Calculated properties

[r2SCAN] Cu₃RhCl₆ (R3̄, No. 148): density ρ = 3.90 g/cm^3, energy above the lowest-energy combination of other phases = 45 meV per atom, cohesion energy = 3.17 eV/atom
[r2SCAN] Ba₂UO₅ (Pnma, No. 62): density ρ = 7.00 g/cm^3, energy above the lowest-energy combination of other phases = 44 meV per atom, cohesion energy = 6.30 eV/atom
[r2SCAN] KTmS₂ (R3̄m, No. 166): density ρ = 4.52 g/cm^3, energy above the lowest-energy combination of other phases = -213 meV per atom
[r2SCAN] half-Heusler ZrCoSb: density ρ = 8.09 g/cm^3, energy above the lowest-energy combination of other phases = -222 meV per atom, cohesion energy = 5.09 eV/atom
[r2SCAN] La₂H₂Se (P3̄m1, No. 164): density ρ = 5.80 g/cm^3, energy above the lowest-energy combination of other phases = -21 meV per atom, cohesion energy = 4.38 eV/atom, electronic density of states at the Fermi level N(E_F) = 0.19 per eV per atom
[r2SCAN] Pd₃As₂Se₂ (P3̄m1, No. 164): density ρ = 7.96 g/cm^3, energy above the lowest-energy combination of other phases = 92 meV per atom, cohesion energy = 3.59 eV/atom, electronic density of states at the Fermi level N(E_F) = 0.48 per eV per atom
[r2SCAN] TlMgIO₆ (P312, No. 149): density ρ = 6.87 g/cm^3, energy above the lowest-energy combination of other phases = -12 meV per atom, cohesion energy = 3.52 eV/atom
[PBE] YRu (Pm-3m): density ρ = 7.99 g/cm^3, energy above the lowest-energy combination of other phases = 53 meV per atom, cohesion energy = 5.73 eV/atom, electronic density of states at the Fermi level N(E_F) = 0.81 per eV per atom
[r2SCAN+D4] Ti(SO₄)₂ (P3̄, No. 147): density ρ = 2.94 g/cm^3, energy above the lowest-energy combination of other phases = -53 meV per atom
[r2SCAN] monazite-type BiPO₄ (P2₁/c, No. 14): density ρ = 6.79 g/cm^3, energy above the lowest-energy combination of other phases = -88 meV per atom, cohesion energy = 4.93 eV/atom [measured: BiPO4 (P21/m): density 6.323 g/cm³]
[r2SCAN+rVV10] CdAl₂Se₄ (I4̄2m, No. 121): density ρ = 4.53 g/cm^3, cohesion energy = 3.74 eV/atom [measured: CdAl2Se4 (defect chalcopyrite, I-4): density 4.5 g/cm³ (298 K)]
[r2SCAN] Ba₂LaYPd₄ (Pmm2, No. 25): density ρ = 6.96 g/cm^3, energy above the lowest-energy combination of other phases = 26 meV per atom, cohesion energy = 4.28 eV/atom, electronic density of states at the Fermi level N(E_F) = 0.60 per eV per atom
[r2SCAN] elpasolite K₂NaAlH₆: density ρ = 1.71 g/cm^3, energy above the lowest-energy combination of other phases = -31 meV per atom, cohesion energy = 2.38 eV/atom
[r2SCAN] UZrSi (P4/nmm): density ρ = 10.23 g/cm^3, cohesion energy = 5.92 eV/atom, electronic density of states at the Fermi level N(E_F) = 0.662 per eV per atom
[r2SCAN] TaCrSi (Pnma, No. 62): density ρ = 10.03 g/cm^3, energy above the lowest-energy combination of other phases = -14 meV per atom, cohesion energy = 5.82 eV/atom, electronic density of states at the Fermi level N(E_F) = 0.22 per eV per atom
[PBE] Ba₃Rh₄Pb₄ (I4/mmm, No. 139): density ρ = 8.69 g/cm^3, energy above the lowest-energy combination of other phases = 31 meV per atom, cohesion energy = 3.99 eV/atom, electronic density of states at the Fermi level N(E_F) = 0.63 per eV per atom
[r2SCAN] ThCr2Si2-type SmCo₂Si₂: density ρ = 7.23 g/cm^3, energy above the lowest-energy combination of other phases = -88 meV per atom, electronic density of states at the Fermi level N(E_F) = 0.46 per eV per atom
[r2SCAN+rVV10] BaZnCl₄ (Pnna, No. 52): density ρ = 3.41 g/cm^3, energy above the lowest-energy combination of other phases = -4 meV per atom, cohesion energy = 3.76 eV/atom
[r2SCAN] Ba₂ScGaO₅ (Cmcm, No. 63): density ρ = 5.65 g/cm^3, cohesion energy = 5.84 eV/atom
[r2SCAN+D4] YHS (P-6m2): density ρ = 4.50 g/cm^3
[r2SCAN+rVV10] BeNiF₆ (Pbca, No. 61): density ρ = 3.15 g/cm^3, energy above the lowest-energy combination of other phases = 24 meV per atom, cohesion energy = 4.07 eV/atom
[r2SCAN+rVV10] CsSrAl₅Sn (P4/nmm, No. 129): density ρ = 3.76 g/cm^3, energy above the lowest-energy combination of other phases = 33 meV per atom, cohesion energy = 3.35 eV/atom, electronic density of states at the Fermi level N(E_F) = 0.23 per eV per atom
[r2SCAN] SrSi (Pnma, No. 62): density ρ = 3.48 g/cm^3, energy above the lowest-energy combination of other phases = 9 meV per atom, cohesion energy = 3.77 eV/atom, electronic density of states at the Fermi level N(E_F) = 0.21 per eV per atom [measured: SrSi (Cmcm): density 3.49 g/cm³ (X-ray)]
[r2SCAN] LuPtGa (Pnma, No. 62): density ρ = 13.14 g/cm^3, energy above the lowest-energy combination of other phases = -72 meV per atom, cohesion energy = 5.47 eV/atom, electronic density of states at the Fermi level N(E_F) = 0.44 per eV per atom